crystal; symmetry; system; functional; remark; energy of formation [eV]
Al3As2P; I-4m2; neutral antisite Al on the As sublattice, 30-atom cell, from the pure elements; PBEsol; doubtful: it includes the strain energy of another functional's geometry; 3.94
AsClTi; P3m1; neutral Li interstitial defect, under +1% of biaxial strain in the (0001) plane, 27-atom cell, from the pure elements; PBE; doubtful: it includes the strain energy of another functional's geometry; -1.05
ordered Mo0.75W0.25S2; Imm2; neutral vacant S site (site 2 of 4), 24-atom cell, from the pure elements; r²SCAN+D3(BJ); -; 3.40
AgAu3CuSn3; Pm; neutral vacant Au site (site 2 of 3), 32-atom cell, from the pure elements; PBE; -; 0.52
Cl4KLa; R-3m; neutral vacant Cl site (4-fold site), 24-atom cell, from the pure elements; MACE-MPA-0+D3(BJ) (machine-learned potential); -; 3.78
Al4N3P; P3m1; neutral N vacancy (site 1 of 3), 32-atom cell, from the pure elements; MACE-MPA-0 (machine-learned potential); -; 4.34
ordered Ga1.5Al0.5O3; Cm; neutral vacant O site (site 4 of 6), 30-atom cell, from the pure elements; PBE; doubtful: it includes the strain energy of another functional's geometry; 4.25
Cd4Mg2S5Te; P3m1; neutral antisite Cd on the Te sublattice, 48-atom cell, from the pure elements; PBE; -; 2.94